hydroxylated monoclinic HfO2(001) with 7.6 bridging OH/nm², reaction O-H* + MgCp2 → O-Mg(C5H5)* + CpH (first ligand exchange), 1.06 nm² slab cell; r²SCAN+rVV10; Mg-O bond length of the newly formed bond in the product: 1.95 Å